{"formula": "clean Cu(111)", "case": "reaction Hf(NMe2)4 → C8H23HfN4* + H* (by C-H scission; Hf(NMe2)4 = tetrakis(dimethylamido)hafnium) at a full inhibitor layer of pivalic acid (bound by tBuCOOH → C5H9O2* + ½ H2; 3.4 per nm²), surface cell area 1.48 nm²", "xc": "rev-vdW-DF2//r2SCAN+rVV10", "remark": "not checked against measurements; the inhibitors move aside, over an unknown barrier", "apparent barrier (transition state vs. separated reactants) [eV]": 1.32, "activation energy E_a referenced to the adsorbed state [eV]": 1.85}
{"formula": "non-crystalline SiOCN with 11 atom % H (represented by Si40O40N18C10H14)", "case": "reaction Si-O + HF → Si-F + H-O of one molecule with one Si-O bond, on average for 3 bonds taken as representative", "xc": "rev-vdW-DF2 on r2SCAN+rVV10 geometries", "remark": "barely checked against measurements; the glass is a bond-switching model; probably about 0.2 eV too low, to judge by coupled cluster on molecules; at some sites the attacked bond doesn't fully break; at some sites a higher saddle may lie on the way", "saddle-point energy (isolated molecule + pristine glass taken as zero) [eV]": 1.17, "E_a (from the molecule's lowest state next to the bond) [eV]": 1.70}
{"formula": "hydroxylated monoclinic ZrO2(-111), with 4.5 bridging OH per nm²", "case": "reaction Si(nPr)(OMe)3 → Si(nPr)(OMe)2* + OMe* (Si(nPr)(OMe)3 = trimethoxy(propyl)silane), 1.33 nm² cell", "xc": "HSE06-D3(BJ)//r2SCAN+rVV10", "remark": "r2SCAN+rVV10 missed its lab check on barriers", "apparent barrier (transition state vs. separated reactants) [eV]": -1.72}
{"formula": "amorphous Si3N4, surface groups: 4.3 NH2/nm² + 4.3 NH/nm²", "case": "reaction N-H* + Hf(MeCp)2Me(OMe) → N-Hf(MeCp)2(OMe)* + CH4 (Hf(MeCp)2Me(OMe) = methoxo(methyl)bis(methylcyclopentadienyl)hafnium) at a full inhibitor layer of butanal (bound by butanal → C4H8O*; 0.9 per nm²), surface cell area 1.16 nm²", "xc": "r2SCAN+rVV10", "remark": "not checked against measurements; its edge-sharing tetrahedra may be unusually reactive; one patch of a glass that a learned potential made; the slab has a lower form", "apparent barrier (transition state vs. separated reactants) [eV]": -0.03, "activation energy E_a referenced to the adsorbed state [eV]": 1.04, "increase in TS energy caused by the inhibitor, relative to the uninhibited surface, each at its best site [eV]": -0.05, "reaction energy to the adsorbed products, relative to the separated reactants [eV]": -1.86, "ΔE_r for non-interacting reactants going to non-interacting products [eV]": -1.76}
{"formula": "amorphous SiO2 with 4.1×10¹⁴ OH/cm²", "case": "reaction WF6 → WF5* + F* at a full inhibitor layer of bis(dimethylamino)dimethylsilane (bound by SiMe2(NMe2)2 + H* → SiC4H12N* + C2H7N; 2.1 per nm²), surface cell area 1.45 nm²", "xc": "HSE06-D3(BJ)//r2SCAN+rVV10", "remark": "not checked against measurements; an unconfirmed saddle; one patch of a glass that a learned potential made; the slab has a lower form", "apparent barrier (transition state vs. separated reactants) [eV]": 1.28, "activation energy E_a referenced to the adsorbed state [eV]": 1.74, "increase in TS energy caused by the inhibitor, relative to the uninhibited surface, each at its best site [eV]": 0.85}
{"formula": "clean Mo(110)", "case": "reaction [C2H5O]* + Hf(NMe2)4 → NMe2* + [C2H5O]Hf(NMe2)3 (Hf(NMe2)4 = tetrakis(dimethylamido)hafnium) at a full inhibitor layer of ethanol (bound by EtOH → C2H5O* + ½ H2; 5.9 per nm²), surface cell area 1.54 nm²", "xc": "r2SCAN+rVV10", "remark": "not checked against measurements; an unconfirmed saddle", "apparent barrier (transition state vs. separated reactants) [eV]": 1.45, "activation energy E_a referenced to the adsorbed state [eV]": 2.08}
{"formula": "amorphous Al2O3", "case": "reaction Al-O + HF → Al-F + H-O of one molecule with one Al-O bond, at one 1.88 Å bond picked for a low transition state, with the attacked Al bonded to 5 O, and the leaving O to 3 Al at angles of 94° and 131° to the bond", "xc": "r2SCAN+rVV10", "remark": "barely checked against measurements; a learned potential made the glass; probably about 0.2 eV too low, to judge by coupled cluster on molecules; the search is unsure in glasses with a metal", "saddle-point energy (isolated molecule + pristine glass taken as zero) [eV]": -0.57}
{"formula": "amorphous HfO2 with 6.7×10¹⁴ OH/cm²", "case": "reaction O-H* + HfCp(NMe2)3 → O-Hf(C5H5)(NMe2)2* + HNMe2 (HfCp(NMe2)3 = (cyclopentadienyl)tris(dimethylamido)hafnium) at a full inhibitor layer of benzenethiol (bound by PhSH + OH* → C6H5S* + H2O; 4.2 per nm²), less one molecule per cell,, surface cell area 1.19 nm²", "xc": "r2SCAN+rVV10", "remark": "not checked against measurements; a surface atom is drawn up, over an unknown barrier; from a constrained structure, not a true saddle; one patch of a glass that a learned potential made; the true top may be higher", "apparent barrier (transition state vs. separated reactants) [eV]": 0.04, "activation energy E_a referenced to the adsorbed state [eV]": 0.94, "increase in TS energy caused by the inhibitor, relative to the uninhibited surface, each at its best site [eV]": 1.77}